* Li–As pair (neutral atoms, isolated), lowest electronic state found, relative to the separate atoms: scalar-relativistic Hartree-Fock (remark: not checked against measurements) interaction energy (1.4 Å apart) 6.801 eV, interaction energy (1.5 Å apart) 4.688 eV, interaction energy (1.6 Å apart) 3.147 eV, interaction energy (1.8 Å apart) 1.271 eV, interaction energy (2 Å apart) 0.079 eV
* S–Ar pair (neutral atoms, isolated), lowest electronic state found, relative to the separate atoms: scalar-relativistic r2SCAN (remark: not checked against measurements) interaction energy (2.8 Å apart) 0.146 eV, interaction energy (3 Å apart) 0.053 eV, interaction energy (3.25 Å apart) 0.005 eV
* Al–Kr pair (neutral atoms, isolated), lowest electronic state found, relative to the separate atoms: scalar-relativistic CCSD(T) (remark: not checked against measurements) interaction energy (0.3 Å apart) 3624.8 eV, interaction energy (0.35 Å apart) 2468.7 eV, interaction energy (0.4 Å apart) 1755.8 eV, interaction energy (0.45 Å apart) 1296.9 eV, interaction energy (0.5 Å apart) 981.2 eV, interaction energy (0.6 Å apart) 563.6 eV
* Br–Y pair (neutral atoms, isolated), lowest electronic state found, relative to the separate atoms: scalar-relativistic LDA (remark: not checked against measurements) interaction energy (0.7 Å apart) 663.0 eV, interaction energy (0.8 Å apart) 411.0 eV, interaction energy (0.9 Å apart) 267.1 eV, interaction energy (1 Å apart) 177.4 eV, interaction energy (1.1 Å apart) 118.7 eV, interaction energy (1.2 Å apart) 79.87 eV
* N–W pair (neutral atoms, isolated), lowest electronic state found, relative to the separate atoms: scalar-relativistic r2SCAN (remark: not checked against measurements) interaction energy (0.5 Å apart) 771.1 eV, interaction energy (0.6 Å apart) 424.3 eV, interaction energy (0.7 Å apart) 238.4 eV
* F–Xe pair (neutral atoms, isolated), lowest electronic state found, relative to the separate atoms: scalar-relativistic Hartree-Fock (remark: not checked against measurements) interaction energy (1.8 Å apart) 2.905 eV, interaction energy (2 Å apart) 1.752 eV, interaction energy (2.2 Å apart) 1.080 eV
* Rb–Hg pair (neutral atoms, isolated), lowest electronic state found, relative to the separate atoms: scalar-relativistic CCSD(T) (remark: not checked against measurements) interaction energy (1.8 Å apart) 13.36 eV, interaction energy (2 Å apart) 7.426 eV, interaction energy (2.2 Å apart) 4.232 eV, interaction energy (2.4 Å apart) 2.396 eV, interaction energy (2.6 Å apart) 1.336 eV, interaction energy (2.8 Å apart) 0.721 eV
* O–Ar pair (neutral atoms, isolated), lowest electronic state found, relative to the separate atoms: scalar-relativistic ωB97M-V (remark: not checked against measurements) interaction energy (2.4 Å apart) 0.176 eV, interaction energy (2.6 Å apart) 0.060 eV, interaction energy (2.8 Å apart) 0.012 eV
* Cu–In pair (neutral atoms, isolated), lowest electronic state found, relative to the separate atoms: scalar-relativistic ωB97M-V (remark: not checked against measurements) interaction energy (0.7 Å apart) 650.8 eV, interaction energy (0.8 Å apart) 398.4 eV, interaction energy (0.9 Å apart) 251.6 eV, interaction energy (1 Å apart) 160.4 eV, interaction energy (1.1 Å apart) 101.5 eV, interaction energy (1.2 Å apart) 63.95 eV
* Zr–Pt pair (neutral atoms, isolated), lowest electronic state found, relative to the separate atoms: scalar-relativistic Hartree-Fock (remark: not checked against measurements; lacks spin-orbit coupling, which matters here) interaction energy (1.1 Å apart) 148.2 eV, interaction energy (1.2 Å apart) 91.89 eV, interaction energy (1.3 Å apart) 57.08 eV, interaction energy (1.4 Å apart) 35.25 eV, interaction energy (1.5 Å apart) 21.22 eV, interaction energy (1.6 Å apart) 12.41 eV
* Rb–Lu pair (neutral atoms, isolated), lowest electronic state found, relative to the separate atoms: scalar-relativistic ωB97M-V (remark: not checked against measurements) interaction energy (2.4 Å apart) 2.004 eV, interaction energy (2.6 Å apart) 1.160 eV, interaction energy (2.8 Å apart) 0.688 eV, interaction energy (3 Å apart) 0.431 eV, interaction energy (3.25 Å apart) 0.180 eV
* Be–Hg pair (neutral atoms, isolated), lowest electronic state found, relative to the separate atoms: scalar-relativistic LDA (remark: not checked against measurements) interaction energy (0.45 Å apart) 719.5 eV, interaction energy (0.5 Å apart) 531.1 eV, interaction energy (0.6 Å apart) 307.5 eV, interaction energy (0.7 Å apart) 187.4 eV, interaction energy (0.8 Å apart) 116.0 eV, interaction energy (0.9 Å apart) 72.50 eV
* Na–Sr pair (neutral atoms, isolated), lowest electronic state found, relative to the separate atoms: scalar-relativistic MP2 (remark: not checked against measurements) interaction energy (3.5 Å apart) 0.068 eV
* Ga–Tc pair (neutral atoms, isolated), lowest electronic state found, relative to the separate atoms: scalar-relativistic Hartree-Fock (remark: not checked against measurements) interaction energy (1.3 Å apart) 43.04 eV, interaction energy (1.4 Å apart) 28.18 eV, interaction energy (1.5 Å apart) 18.50 eV, interaction energy (1.6 Å apart) 12.15 eV, interaction energy (1.8 Å apart) 5.168 eV, interaction energy (2 Å apart) 2.091 eV
* Ni–Ag pair (neutral atoms, isolated), lowest electronic state found, relative to the separate atoms: scalar-relativistic MP2 (remark: not checked against measurements; less sure, as one determinant describes the pair poorly) interaction energy (1.3 Å apart) 35.02 eV
* Li–Os pair (neutral atoms, isolated), lowest electronic state found, relative to the separate atoms: scalar-relativistic ωB97M-V (remark: not checked against measurements; lacks spin-orbit coupling, which matters here) interaction energy (0.7 Å apart) 121.8 eV, interaction energy (0.8 Å apart) 73.34 eV, interaction energy (0.9 Å apart) 44.55 eV, interaction energy (1 Å apart) 27.25 eV, interaction energy (1.1 Å apart) 16.92 eV, interaction energy (1.2 Å apart) 10.82 eV
* an isolated pair of neutral S and Ta atoms, lowest electronic state found, relative to the separate atoms: scalar-relativistic r2SCAN (remark: not checked against measurements) interaction energy (0.25 Å apart) 10790.6 eV, interaction energy (0.3 Å apart) 6862.5 eV, interaction energy (0.35 Å apart) 4586.0 eV, interaction energy (0.4 Å apart) 3179.6 eV, interaction energy (0.45 Å apart) 2248.0 eV, interaction energy (0.5 Å apart) 1610.7 eV
* Ti–Ba pair (neutral atoms, isolated), lowest electronic state found, relative to the separate atoms: scalar-relativistic ωB97M-V (remark: not checked against measurements) interaction energy (2.2 Å apart) 1.457 eV, interaction energy (2.4 Å apart) 0.598 eV, interaction energy (2.6 Å apart) 0.240 eV
* Na–Pb pair (neutral atoms, isolated), lowest electronic state found, relative to the separate atoms: scalar-relativistic MP2 (remark: not checked against measurements; lacks spin-orbit coupling, which matters here) interaction energy (2.6 Å apart) -0.967 eV
* Cr–Xe pair (neutral atoms, isolated), lowest electronic state found, relative to the separate atoms: scalar-relativistic PBE0 (remark: not checked against measurements) interaction energy (0.3 Å apart) 8151.2 eV, interaction energy (0.35 Å apart) 5515.5 eV, interaction energy (0.4 Å apart) 3885.2 eV, interaction energy (0.45 Å apart) 2812.1 eV, interaction energy (0.5 Å apart) 2042.6 eV, interaction energy (0.6 Å apart) 1108.5 eV
* an isolated pair of neutral Cs and Bi atoms, lowest electronic state found, relative to the separate atoms: scalar-relativistic MP2 (remark: not checked against measurements; lacks spin-orbit coupling, which matters here) interaction energy (1.2 Å apart) 181.5 eV, interaction energy (1.3 Å apart) 125.0 eV, interaction energy (1.4 Å apart) 87.38 eV, interaction energy (1.5 Å apart) 61.61 eV, interaction energy (1.6 Å apart) 43.58 eV, interaction energy (1.8 Å apart) 21.72 eV
* Al–I pair (neutral atoms, isolated), lowest electronic state found, relative to the separate atoms: scalar-relativistic r2SCAN (remark: not checked against measurements) interaction energy (0.6 Å apart) 772.4 eV, interaction energy (0.7 Å apart) 475.9 eV, interaction energy (0.8 Å apart) 293.5 eV, interaction energy (0.9 Å apart) 185.9 eV, interaction energy (1 Å apart) 122.1 eV, interaction energy (1.1 Å apart) 82.94 eV
* Se–Lu pair (neutral atoms, isolated), lowest electronic state found, relative to the separate atoms: scalar-relativistic LDA (remark: not checked against measurements) interaction energy (1.4 Å apart) 30.11 eV, interaction energy (1.5 Å apart) 18.22 eV, interaction energy (1.6 Å apart) 10.03 eV, interaction energy (1.8 Å apart) 0.462 eV, interaction energy (2 Å apart) -3.853 eV, interaction energy (2.2 Å apart) -5.475 eV
* Be–Ta pair (neutral atoms, isolated), lowest electronic state found, relative to the separate atoms: scalar-relativistic ωB97M-V (remark: not checked against measurements) interaction energy (0.15 Å apart) 8662.9 eV, interaction energy (0.2 Å apart) 4776.3 eV, interaction energy (0.25 Å apart) 2894.1 eV, interaction energy (0.3 Å apart) 1885.7 eV, interaction energy (0.35 Å apart) 1285.3 eV, interaction energy (0.4 Å apart) 899.0 eV